Simulation summary

Task: estimate the PBEsol ΔSCF on r2SCAN+rVV10 geometries result for a surface Zr atom (bonded to 6 O, and to N of the adsorbate; 1.5 Å below the adsorbate-free surface's top heavy atom; one of 2 alike) beside the adsorbed product of the step O-H* + Hf(NMe2)4 → O-Hf(NMe2)3* + HNMe2 on hydroxylated monoclinic ZrO2(-111), with 4.5 bridging OH per nm² (coverage 0.75 per nm²) (remark: its lab check passed, but had no case like this; its calibration, in a metal, may not carry over; the product may have lower forms; less sure for a transition metal in a compound).
Answer: Zr 3d5/2 core-level binding energy (CLBE, from the surface's pre-adsorption vacuum level, aligned to one measured peak) 185.71 eV